Computed values

A (001) slab of Ba2La2O5 in P21/c was studied in DFT (r2SCAN) (remark: may be polar), where its surface energy equals 1.0 J/m².
Within DFT (r2SCAN), a (130) slab of Zr3O in Cmmm is found to have a surface energy of 1.9 J/m².